First-principles data

4H-silicon carbide, chlorine–carbon complex (ClC–CSi), 4H polytype, charge +1, Cs symmetry by PBEsol at r2SCAN's lattice → average distance between the defect C atom and 3 neighboring C atoms 1.578 angstrom